When ZrTi3Bi2P2 (P3m1) is calculated with LDA, the frequency of the lowest Γ-point optical mode (negative values denote imaginary frequencies) is 73.20 cm⁻¹.